{"formula": "SnCaAg2Se4", "sg": "I-42m", "xc": "HSE", "formation enthalpy [eV atom⁻¹]": -0.8}
{"formula": "Cu2ZnIn2Se2S3", "sg": "Cm", "xc": "GGA-PBEsol", "volume [Å^3/atom]": 22}
{"formula": "Sn4Pt2Pd", "sg": "Cm", "xc": "AM05", "density of states N(E) averaged over approximately E_F ± 0.4 eV [states/eV per atom]": 0.352}
{"formula": "Ge3Si6C", "sg": "R3m", "xc": "r²SCAN", "remark": "without LO-TO splitting", "top zone-centre optical mode [cm-1]": 732}